Computed values

According to vdW-DF3-opt1, rhombohedral Cd3Mg2SeTe4 (R3m) has a hole effective mass mh* harmonically averaged over directions of 0.232 m_0.
At the MACE-MPA-0 (machine-learned potential) level, monoclinic Rb6Cl2I3Br (C2) shows a formation enthalpy of -1.80 eV per atom.
According to GGA-PBEsol, monoclinic AgGe2P3 (Cm) has an electronic DOS in a window of about ±0.4 eV centered on the Fermi energy of 0.150 states/eV per atom and a highest Gamma-point phonon wavenumber of the calculated cell of 393.4 cm⁻¹.
At the TM level, trigonal SnKSb (P3m1) shows a formation enthalpy of -0.35 eV per atom.